DFT results

initially clean TiN(100) in which N is replaced by 2 O, 8.4 per square nanometre, recoil ejection of O from the surface, O atom 0.21 Å below the topmost atom, with 3 O-Ti bonds to the surface, 11.51 eV recoil along the outward surface normal, 0.71 nm² cell, 0 K, single trajectory
functional: r2SCAN molecular dynamics
backward pull on the O atom 4.63 fs into the trajectory: 3.24 eV/Å
backward pull on the O atom 9.63 fs into the trajectory: 4.97 eV/Å
backward pull on the O atom 14.37 fs into the trajectory: 4.96 eV/Å
backward pull on the O atom 21.11 fs into the trajectory: 2.85 eV/Å
backward pull on the O atom 29.07 fs into the trajectory: 2.00 eV/Å
backward pull on the O atom 38.3 fs into the trajectory: 1.50 eV/Å